Computed values

rhombohedral Sc₄Cu₂AuZn [R3̄m] | r²SCAN | imaginary part of the dielectric constant due to interband transitions at 0.5 eV: 71 | imaginary part of the dielectric constant due to interband transitions at 0.75 eV: 29 | imaginary part of the dielectric constant due to interband transitions at 1 eV: 14 | imaginary part of the dielectric constant due to interband transitions at 1.25 eV: 10 | imaginary part of the dielectric constant due to interband transitions at 1.5 eV: 11 | imaginary part of the dielectric constant due to interband transitions at 2 eV: 8.2
orthorhombic PdCu₅Al₂ [Pbam] | r²SCAN | imaginary part of the dielectric constant due to interband transitions at 0.5 eV: 77 | imaginary part of the dielectric constant due to interband transitions at 0.75 eV: 32 | imaginary part of the dielectric constant due to interband transitions at 1 eV: 16 | imaginary part of the dielectric constant due to interband transitions at 1.25 eV: 8.5 | imaginary part of the dielectric constant due to interband transitions at 1.5 eV: 5.7 | imaginary part of the dielectric constant due to interband transitions at 2 eV: 5.8
monoclinic Ba₃Cu₂Sn₄ [C2/m] | r²SCAN | imaginary part of the dielectric constant due to interband transitions at 3 eV: 11 | imaginary part of the dielectric constant due to interband transitions at 5 eV: 6.6
rhombohedral Cu₅Ge₂ [R3̄m] | r²SCAN | imaginary part of the dielectric constant due to interband transitions at 3 eV: 14 | imaginary part of the dielectric constant due to interband transitions at 5 eV: 7.0
orthorhombic MoRh₄Ir [Cmmm] | r²SCAN | imaginary part of the dielectric constant due to interband transitions at 3 eV: 25 | imaginary part of the dielectric constant due to interband transitions at 5 eV: 5.5
monoclinic Ag₂Zn₄Ga₅ [C2/m] | r²SCAN | imaginary part of the dielectric constant due to interband transitions at 0.5 eV: 221 | imaginary part of the dielectric constant due to interband transitions at 0.75 eV: 113 | imaginary part of the dielectric constant due to interband transitions at 1 eV: 77 | imaginary part of the dielectric constant due to interband transitions at 1.25 eV: 56 | imaginary part of the dielectric constant due to interband transitions at 1.5 eV: 46 | imaginary part of the dielectric constant due to interband transitions at 2 eV: 30
tetragonal CaPt₂As₂ [P4/nmm] | r²SCAN | imaginary part of the dielectric constant due to interband transitions at 3 eV: 8.2 | imaginary part of the dielectric constant due to interband transitions at 5 eV: 6.8
orthorhombic Sc₆Ag₅Zn [Cmmm] | r²SCAN | imaginary part of the dielectric constant due to interband transitions at 0.5 eV: 64 | imaginary part of the dielectric constant due to interband transitions at 0.75 eV: 20 | imaginary part of the dielectric constant due to interband transitions at 1 eV: 9.2 | imaginary part of the dielectric constant due to interband transitions at 1.25 eV: 10 | imaginary part of the dielectric constant due to interband transitions at 1.5 eV: 8.7 | imaginary part of the dielectric constant due to interband transitions at 2 eV: 7.1
Ni5CuB2 [Immm] | r²SCAN | imaginary part of the dielectric constant due to interband transitions at 3 eV: 12 | imaginary part of the dielectric constant due to interband transitions at 5 eV: 8.0
LaPd7Cu5 [Imm2] | r²SCAN | imaginary part of the dielectric constant due to interband transitions at 3 eV: 15 | imaginary part of the dielectric constant due to interband transitions at 5 eV: 5.7
cubic PdGe₂ [Fm3̄m] | r²SCAN | imaginary part of the dielectric constant due to interband transitions at 3 eV: 13 | imaginary part of the dielectric constant due to interband transitions at 5 eV: 7.1
La3ZnSn [C2/m] | r²SCAN | imaginary part of the dielectric constant due to interband transitions at 3 eV: 10 | imaginary part of the dielectric constant due to interband transitions at 5 eV: 5.5
tetragonal CaTi₂Ir₂ [I4/mmm] | r²SCAN | imaginary part of the dielectric constant due to interband transitions at 3 eV: 12 | imaginary part of the dielectric constant due to interband transitions at 5 eV: 14
MgAgGa [P-62m] | r²SCAN | imaginary part of the dielectric constant due to interband transitions at 0.5 eV: 104 | imaginary part of the dielectric constant due to interband transitions at 0.75 eV: 98 | imaginary part of the dielectric constant due to interband transitions at 1 eV: 48 | imaginary part of the dielectric constant due to interband transitions at 1.25 eV: 26 | imaginary part of the dielectric constant due to interband transitions at 1.5 eV: 26 | imaginary part of the dielectric constant due to interband transitions at 2 eV: 27
Cu4AgAl3 [Pmma] | r²SCAN | imaginary part of the dielectric constant due to interband transitions at 3 eV: 15 | imaginary part of the dielectric constant due to interband transitions at 5 eV: 5.5
tetragonal YBiS [P4/nmm] | r2SCAN+rVV10 | imaginary part of the dielectric constant due to interband transitions at 3 eV: 3.2 | imaginary part of the dielectric constant due to interband transitions at 5 eV: 7.1
hexagonal Hf₄SiN₃ [P6₃/mmc] | r²SCAN | imaginary part of the dielectric constant due to interband transitions at 3 eV: 6.0 | imaginary part of the dielectric constant due to interband transitions at 5 eV: 5.0
ZrBi2 [I4/mcm] | r2SCAN+rVV10 | imaginary part of the dielectric constant due to interband transitions at 3 eV: 21 | imaginary part of the dielectric constant due to interband transitions at 5 eV: 9.9
cubic Hf₂Rh [Fd3̄m] | r²SCAN | imaginary part of the dielectric constant due to interband transitions at 3 eV: 17 | imaginary part of the dielectric constant due to interband transitions at 5 eV: 10
trigonal Hf₃TaAl₂C₂ [P3m1] | r²SCAN | imaginary part of the dielectric constant due to interband transitions at 3 eV: 15 | imaginary part of the dielectric constant due to interband transitions at 5 eV: 9.2
rhombohedral V₄Cr [R3̄m] | r²SCAN | imaginary part of the dielectric constant due to interband transitions at 0.5 eV: 99 | imaginary part of the dielectric constant due to interband transitions at 0.75 eV: 49 | imaginary part of the dielectric constant due to interband transitions at 1 eV: 36 | imaginary part of the dielectric constant due to interband transitions at 1.25 eV: 29 | imaginary part of the dielectric constant due to interband transitions at 1.5 eV: 24 | imaginary part of the dielectric constant due to interband transitions at 2 eV: 23
hexagonal CaAu₂Zn₃ [P6/mmm] | r²SCAN | imaginary part of the dielectric constant due to interband transitions at 0.5 eV: 130 | imaginary part of the dielectric constant due to interband transitions at 0.75 eV: 105 | imaginary part of the dielectric constant due to interband transitions at 1 eV: 55 | imaginary part of the dielectric constant due to interband transitions at 1.25 eV: 32 | imaginary part of the dielectric constant due to interband transitions at 1.5 eV: 19 | imaginary part of the dielectric constant due to interband transitions at 2 eV: 8.8
tetragonal Mg₂Rh₅SnSi₂ [P4/mbm] | r²SCAN | imaginary part of the dielectric constant due to interband transitions at 0.5 eV: 56 | imaginary part of the dielectric constant due to interband transitions at 0.75 eV: 38 | imaginary part of the dielectric constant due to interband transitions at 1 eV: 36 | imaginary part of the dielectric constant due to interband transitions at 1.25 eV: 29 | imaginary part of the dielectric constant due to interband transitions at 1.5 eV: 21 | imaginary part of the dielectric constant due to interband transitions at 2 eV: 16
Mg3ZrRh2 [Amm2] | r²SCAN | imaginary part of the dielectric constant due to interband transitions at 0.5 eV: 82 | imaginary part of the dielectric constant due to interband transitions at 0.75 eV: 55 | imaginary part of the dielectric constant due to interband transitions at 1 eV: 40 | imaginary part of the dielectric constant due to interband transitions at 1.25 eV: 32 | imaginary part of the dielectric constant due to interband transitions at 1.5 eV: 23 | imaginary part of the dielectric constant due to interband transitions at 2 eV: 18
tetragonal BaMgSn₃ [I4̄m2] | r²SCAN | imaginary part of the dielectric constant due to interband transitions at 3 eV: 15 | imaginary part of the dielectric constant due to interband transitions at 5 eV: 4.5
monoclinic La₄PdPt₂ [C2/m] | r²SCAN | imaginary part of the dielectric constant due to interband transitions at 3 eV: 7.3 | imaginary part of the dielectric constant due to interband transitions at 5 eV: 8.1
rhombohedral La₂BiS [R3̄m] | r2SCAN+rVV10 | imaginary part of the dielectric constant due to interband transitions at 0.5 eV: 13 | imaginary part of the dielectric constant due to interband transitions at 0.75 eV: 14 | imaginary part of the dielectric constant due to interband transitions at 1 eV: 8.2 | imaginary part of the dielectric constant due to interband transitions at 1.25 eV: 6.4 | imaginary part of the dielectric constant due to interband transitions at 1.5 eV: 6.7 | imaginary part of the dielectric constant due to interband transitions at 2 eV: 5.3
ScHf4Se8 [R-3m] | r²SCAN | imaginary part of the dielectric constant due to interband transitions at 3 eV: 4.9 | imaginary part of the dielectric constant due to interband transitions at 5 eV: 6.6
trigonal CaY₂Te₃ [P3̄m1] | r2SCAN+rVV10 | imaginary part of the dielectric constant due to interband transitions at 3 eV: 1.5 | imaginary part of the dielectric constant due to interband transitions at 5 eV: 8.1
orthorhombic La₂Pt₈Sb [Amm2] | r²SCAN | imaginary part of the dielectric constant due to interband transitions at 0.5 eV: 62 | imaginary part of the dielectric constant due to interband transitions at 0.75 eV: 55 | imaginary part of the dielectric constant due to interband transitions at 1 eV: 44 | imaginary part of the dielectric constant due to interband transitions at 1.25 eV: 38 | imaginary part of the dielectric constant due to interband transitions at 1.5 eV: 32 | imaginary part of the dielectric constant due to interband transitions at 2 eV: 20
tetragonal YRhSi₃ [I4mm] | r²SCAN | imaginary part of the dielectric constant due to interband transitions at 0.5 eV: 30 | imaginary part of the dielectric constant due to interband transitions at 0.75 eV: 39 | imaginary part of the dielectric constant due to interband transitions at 1 eV: 31 | imaginary part of the dielectric constant due to interband transitions at 1.25 eV: 28 | imaginary part of the dielectric constant due to interband transitions at 1.5 eV: 34 | imaginary part of the dielectric constant due to interband transitions at 2 eV: 23
tetragonal TiFeCo₂ [P4/mmm] | r²SCAN | imaginary part of the dielectric constant due to interband transitions at 0.5 eV: 31 | imaginary part of the dielectric constant due to interband transitions at 0.75 eV: 34 | imaginary part of the dielectric constant due to interband transitions at 1 eV: 20 | imaginary part of the dielectric constant due to interband transitions at 1.25 eV: 18 | imaginary part of the dielectric constant due to interband transitions at 1.5 eV: 20 | imaginary part of the dielectric constant due to interband transitions at 2 eV: 28